First-principles data

WC gives TaSiCSn (space group P3m1, No. 156) (under 10 GPa) a calculated E_gap of 0.00 eV.
revPBE predicts that an isolated sheet of ordered Sn₀.₅Ge₀.₅Te (biaxially strained in plane by +1%) (remark: doubtful) has a VBM depth below vacuum of 4.10 eV.
vdW-DF gives PdPtSi (space group P6̄2m, No. 189) (at the lattice parameters of PdNiSi) a DOS within ~0.2 eV of EF of 0.147 states/eV per atom.
DFT (r2SCAN) predicts that LiIn₃ (space group P6₃/mmc, No. 194) (remark: doubtful) has a DOS within ~0.2 eV of EF of 0.338 states/eV per atom.
Stillinger-Weber (force field) predicts that CdZnSSe (space group P3m1, No. 156) (-2.4% (0001) biaxial strain) has an atomic volume of 23.0 Å3/atom.
DFT-PBEsol predicts that wurtzite beryllium oxide (shear strain of +1.12% between the [0001] and [112̄0] directions) has a lowest zone-center optical phonon frequency (negative if imaginary) of 323.6 cm^-1 and a mean electronic dielectric constant ε∞ of 3.124. In the lab, unstrained BeO (wurtzite, P63mc) shows an electronic permittivity of 3.
SCAN predicts that Ga2AsBi (space group P-4m2) (at 0.5 GPa) has a DOS within ~0.2 eV of EF of 0.390 states/eV per atom and a mean Fermi velocity ⟨vF⟩ of 10.41 10⁵ m/s.
DFT (r2SCAN) predicts that an isolated sheet of NbReS₄ (biaxially strained in plane by +1.6%) has a VBM depth below vacuum of 5.82 eV.
DFT (r2SCAN) gives AuCd₄ (space group Ccce, No. 68) (remark: doubtful) a DOS within ~0.2 eV of EF of 0.307 states/eV per atom.
BLYP gives HfNbC2 (space group Fd-3m) (remark: doubtful: it includes the strain energy of another functional's geometry) a ΔHf of -0.88 eV atom⁻¹.
DFT (r2SCAN) gives ordered Si₀.₅Ge₀.₅ (space group I4̄m2, No. 119) an atomic volume of 16.9 Å3/atom.
PW91 gives CsSnClI2 (space group P4/mmm) (at 2 GPa) (remark: doubtful: so small a gap may close between the k-points) a calculated E_gap of 0.05 eV.
WC gives fluorite-type barium chloride (uniaxial [001] strain of +0.5%) (remark: doubtful) a directionally averaged hole effective mass (harmonic mean) of 1.152 mₑ.
EAM (force field) predicts that PtNiCuAl₃ (space group P3m1, No. 156) has an atomic volume of 13.7 Å3/atom.
DFT-PBE predicts that L12 TiCo₃ has a magnetization M of 0.67 Bohr magnetons per atom.
DFT-PBEsol gives Ga₃AlN₂P₂ (space group Cmm2, No. 35) (+1.2% (001) biaxial strain) (remark: without LO-TO splitting) a highest Γ-point phonon frequency of 537 cm^-1.
DFT-PBE gives ordered In₀.₇₅Ga₀.₂₅P (space group P4̄3m, No. 215) (uniaxial [110] strain of -2%) an atomic volume of 24.7 Å3/atom.
GFN1-xTB (tight binding) gives an isolated sheet of NbSSe (biaxially strained in plane by +1%) a DOS within ~0.2 eV of EF of 1.554 states/eV per atom, an elastic strain energy of 1.504 meV atom⁻¹ and a mean in-plane stress (σxx + σyy)/2 (negative in compression) of 0.693 N/m.
SevenNet-0 (machine-learned potential) predicts that ordered Sn₀.₁₂₅Si₀.₈₇₅C (space group P3m1, No. 156) (remark: without LO-TO splitting) has a highest Γ-point phonon frequency of 860 cm^-1.
DFT-PBEsol predicts that ordered AlP₀.₂₅As₀.₇₅ (space group Cm, No. 8) has a static dielectric constant of 11.3.
GFN1-xTB (tight binding) gives ordered Hf₀.₂₅Ti₀.₇₅O₂ (space group Cm, No. 8) (-1.5% (001) biaxial strain) an atomic volume of 11.0 Å3/atom.
vdW-DF2 gives Fe₃Co₂Pt (space group P3̄m1, No. 164) (at the lattice parameters of Fe₃Co₂Ni) a DOS within ~0.2 eV of EF of 1.036 states/eV per atom, a spin polarisation near the Fermi level of -75.54 % and a maximum local spin moment of 2.748 Bohr magnetons.
DFT (LDA) predicts that Co₃Ge₂ (space group P6̄m2, No. 187) (uniaxial [0001] strain of -0.75%) has a calculated E_gap of 0.00 eV.
DFT-PBEsol predicts that TiTaW (space group Imma, No. 74) has an atomic volume of 16.6 Å3/atom.